Calculated properties

## InCdMoF6 (P312, no. 149)
r2SCAN+rVV10 results
remark: doubtful: it relaxed to a cell whose proportions differ from the given one's by over 8%
formation energy: -2.33 eV per atom

## YKFr2I6 (Fm-3m, no. 225)
r2SCAN+SOC results
formation energy: -1.84 eV per atom

## Ga2MgSr (R3m, no. 160)
r2SCAN+D3(BJ) results
volume: 25.5 Å³ per atom

## V2MoC2 (R-3m, no. 166), on the lattice of TiV2C2
hybrid DFT (HSE06) results
computed band gap: 0.00 eV

## Al2TiSr3O9 (P-3m1, no. 164), -1% biaxial strain in the (0001) plane
rSCAN results
density of states within about 0.4 eV of the Fermi level: 0.535 states/eV per atom

## AgNi2Ru (R-3m, no. 166)
DFT (r2SCAN) results
volume: 13.0 Å³ per atom

## Ga2TeSSe (Cc, no. 9)
DFT-PBEsol results
remark: without LO-TO splitting
highest zone-center phonon frequency: 350 cm⁻¹

## Ga2ZnSiAsP3 (Cm, no. 8)
HISS results
highest zone-centre vibration of the computed cell: 497.5 cm⁻¹
energy of mixing from ZnGa2SiAs4 and ZnGa2SiP4 in the I-42m structure: 4.507 meV/atom

## LaTa2Ir2 (Fmmm)
SCAN results
computed band gap: 0.00 eV

## Ga2AgCaGe (I4mm, no. 107)
DFT (r2SCAN) results
volume: 20.3 Å³ per atom

## W5Mo (P-3m1)
SevenNet-0 (machine-learned potential) results
formation energy: -0.02 eV per atom

## ScY3S8 (P1, no. 1)
DFT (r2SCAN) results
density: 3.548 g/cm³
mean distance to the nearest neighbour: 2.474 Å
lattice constant a: 4.859 Å
lattice constant b: 7.687 Å
lattice constant c: 8.372 Å
mean distance from Y to its 7 nearest neighbours: 2.793 Å